Calculated properties

HSE06 hybrid DFT predicts that TaCo in Pm-3m, #221 ((001) plane strained biaxially by -1%) (remark: not the ground state) has a D(E) averaged from about 0.2 eV below to about 0.2 eV above EF of 0.204 states/eV per atom, a degree of spin polarisation around EF of 25.50 % and a max. atomic spin moment ms of 1.873 Bohr magnetons.

bond-order (force field) gives Cd3Zn5Te8 in R3m, #160 an average volume per atom of 29.7 Å3/atom.